First-principles data

| Crystal | Case | Method | Remark | Shortest bond from adsorbate Ni to surface Ni [Å] | Shortest bond from adsorbate Ni to surface Si [Å] | Shortest bond from adsorbate C to surface Ni [Å] | Shortest bond from adsorbate O to surface Ni [Å] | Longest Ni-C bond length within the adsorbate [Å] | Longest C-O bond length within the adsorbate [Å] |
|---|---|---|---|---|---|---|---|---|---|
| Ni(CO)4 on Ni-terminated δ-Ni2Si(100) (b < a < c setting) with 2.9 N(CH3)2 nm⁻² preadsorbed | 1.05 nm² surface supercell | rev-vdW-DF2 | the layer rearranges into a higher form than its reference, and a lower one may exist; an adsorbed state may be short-lived; it may split as it lands | 2.44 | 2.85 | 1.81 | 2.19 | 2.01 | 1.20 |